Eu2IF3 [P4/nmm] by r²SCAN+rVV10 → formation energy per atom -3.60 eV per atom
NiNbB2 [No. 62], NSP calculation by GGA-PBE → ρ 7.20 g/cm³, cohesive energy of the solid 6.39 eV per atom, density of states at the Fermi level 0.37 per eV per atom